Computed values

Task: estimate the r2SCAN result for Zr₃BeB₃N in R3m.
Answer: total magnetic moment per atom 0.00 Bohr magnetons per atom

Task: estimate the r2SCAN result for Ti₂O₃F₂ in C2/c.
Answer: average volume per atom 11.1 Å³/atom

Q: What does r2SCAN's bands fitted to HSE06's (with spin-orbit coupling) give for Ag₂MgSiTe₄ in I4̄ (temperature: 900, bands: hse06, carriers: electrons, doping: 19)?
A: The input bandgap (HSE06+SOC) is 1.59 eV.

Task: estimate the r2SCAN+rVV10 result for CdSnTe₂ in P3m1.
Answer: shear modulus G 14 GPa and E 37 GPa